Calculated properties

Within DFT-r2SCAN, tetragonal Al₂GaSb₃ (I4̄m2) (at 0.5 GPa) is found to have a ΔV/V of -0.886 %.
tetragonal GeS₂ (I4̄2d) (at 2 GPa) was studied in DFT-r2SCAN, where its ΔV/V equals -7.459 %.
Within DFT-HSE06, trigonal Ag₂RbFrTe₂ (P3̄m1) (at 4.5 GPa) is found to have a ΔV/V of -14.15 %.
RbCdBiI6 (P312) (at 4.5 GPa) was studied in DFT-r2SCAN, where its ΔV/V equals -19.63 %.
hexagonal SnNbS₂Se₂ (P6̄m2) (at 1.5 GPa) was studied in r2SCAN+D3(BJ), where its ΔV/V equals -3.445 %.
Within DFT-r2SCAN, L10 FePt (P4/mmm) (at 6 GPa) is found to have a ΔV/V of -2.528 %.
Within DFT-r2SCAN, tetragonal BeLi₂SiTe₄ (I4̄) (at 6 GPa) is found to have a ΔV/V of -12.74 %.
tetragonal ordered Ga₀.₅Al₀.₅N (P4̄m2) (at 7.5 GPa) was studied in DFT-r2SCAN, where its ΔV/V equals -3.377 %.
rhombohedral ordered Ga₀.₂In₀.₈As₀.₆P₀.₄ (R3m) (at 1 GPa) was studied in DFT-r2SCAN, where its ΔV/V equals -1.515 %.
Within DFT-r2SCAN, ordered chalcopyrite SnZnP₂ (at 2 GPa) is found to have a ΔV/V of -2.503 %.
Within DFT-r2SCAN, EuGe2-type BaSi₂ (at 1 GPa) is found to have a ΔV/V of -1.806 %.
wurtzite BeS (P63mc) (at 4.5 GPa) was studied in DFT-r2SCAN, where its ΔV/V equals -4.202 %.